DFT results

Compound & Symmetry & System & Functional & Calculated direct band gap [eV] \\
\hline
Li$_{4}$CaMgSi$_{2}$(11$\bar{2}$0) surface & R3m & 6.7 Å thick layer & r2SCAN+D4 & 0.410 \\